First-principles data

Ca3Pd2Au2 (C2/m); r2SCAN; imaginary part of the interband dielectric function at 3 eV 5.9; imaginary part of the interband dielectric function at 5 eV 6.4
Cs2AgRhBr6 (Fm-3m); r2SCAN+rVV10; calculated band gap 0.61 eV
NaAg₂MnCl₆ (P1, No. 1); r2SCAN+U; Js 0.20 T; spin polarization P at the Fermi energy 79 %
PdAu₃Al₂ (C2/m, No. 12); r2SCAN; formation enthalpy -0.40 eV/atom
LaZnPO (P4/nmm, No. 129); GW (G0W0 from r2SCAN); calculated smallest valence-to-conduction band separation at the same k-point 1.67 eV; quasi-particle pole strength at the valence band top 0.77; Z factor at the conduction band edge 0.80; calculated band gap including spin-orbit coupling 1.64 eV; calculated Eg^dir (with SOC) 1.64 eV [lab value: band gap = 1.5 eV (approximate)]
TiNbMnFe (F4̄3m, No. 216); r2SCAN; Ti 3d PDOS at EF (states/eV/Ti atom) 0.22; Nb 4d PDOS at EF (states/eV/Nb atom) 0.18; Mn 3d PDOS at EF (states/eV/Mn atom) 0.25; Fe 3d PDOS at EF (states/eV/Fe atom) 0.16
CaMg₂Sn₃ (Cmmm, No. 65); r2SCAN; hyperbolic bandwidth 0.00 eV; average imaginary part of the interband relative permittivity (800–2500 nm) 33
LiSrEuPoO6 (Pc); r2SCAN; Js 0.53 T
skutterudite SrOs₄Sb₁₂; r2SCAN; Os–Sb nearest-neighbor distance 2.65 Å; Sr–Sb nearest-neighbor distance 3.53 Å
Cu3(SeO3)2Cl2 (C2/m); r2SCAN+U+rVV10; calculated band gap 1.75 eV
La₃Mg₇Cu₄ (C2/m, No. 12); r2SCAN; L* 85; colour parameter a* -2; CIELAB b* 6; CIELAB chroma C* 7
Ca₅InSn₄ (P4/mmm, No. 123); r2SCAN; wavelength of the dip in R(λ) 480 nm; reflectance at the dip 40 %